Computed values

At the PBEsol on HSE06 geometries level, Cr on Ti's site in rutile TiO2 (space group P42/mnm) (charge +1, spin 1/2, about C1 symmetry, nucleus: Cr with 6 O at 1.62 to 2.25 Å, part of the defect and with the most spin) (remark: transition-metal guests' couplings missed their lab check; the orbital term is left out, and may be large) shows an isotropic ⁵³Cr hyperfine coupling constant of 25.6 MHz and a b(⁵³Cr) (hyperfine convention A∥ = a_iso + 2b) of 25.3 MHz.
At the r²SCAN+rVV10//rev-vdW-DF2 level, the dissociation of adsorbed Al(CH3CH(CH2)CH3) into adsorbed Al and adsorbed CH3CH(CH2)CH3 on the Al-terminated Ni2Al3(10-11) surface (remark: the same calculation in rev-vdW-DF2 missed its lab check) shows an activation barrier relative to the adsorbed reactant of 0.96 eV.
According to DD-RSH-CAM, Ti_i in wurtzite BeO (space group No. 186) (remark: a lower state may be missing; the guest may have taken a host atom's site; this method missed its lab check on levels) has a ZPL energy for electron capture by the +3 charge state of 6.58 eV, a Franck–Condon shift for electron capture at charge +3 of 1.52 eV, a ⟨ħω⟩ (e⁻ capture, initial q = +3) of 101 meV, a lower bound on the Huang–Rhys factor S for electron capture in charge state +3 of 15.1, a classical NMP barrier (e⁻ capture, initial charge state +3) of 4.22 eV and a luminescence band maximum for radiative capture of an electron by the defect with charge +3 of 5.06 eV.
At the ωB97M-V//r²SCAN+rVV10 level, the reaction Al(OH)* + F* + H2O(g) → Al(OH)2* + HF(g) at the added Al atom (originally bonded to 5 F) on α-AlF3(01-12) with one added AlF3 unit (1.92 nm² cell) (remark: not checked against measurements) shows a reaction energy of the ligand uptake step of 0.08 eV.